r²SCAN run on L10 PtPd finished: Pd local moment = 0.27 μ_B, Pt local moment = 0.28 μ_B
r²SCAN run on Pt2Pd3 (space group I4/mmm) finished: Pt local moment = 0.41 μ_B
r²SCAN run on V2AmK2RbO8 (space group P-3m1) finished: Am local moment = 5.34 μ_B, V local moment = 0.04 μ_B
r2SCAN+U run on Eu2MnB2O6 (space group C2/m) finished: Eu local moment = 6.77 μ_B, Mn local moment = -4.24 μ_B
r2SCAN+U run on MnHgTeO6 (space group P312) finished: Mn local moment = 2.63 μ_B
r2SCAN+U run on VBe2TlF8 (space group R-3) finished: V local moment = 1.55 μ_B
r²SCAN run on Pt2Rh (space group Cmcm) finished: Rh local moment = 0.95 μ_B
r²SCAN run on CoMnB2 (space group Amm2) finished: Mn local moment = 2.56 μ_B, Co local moment = 1.06 μ_B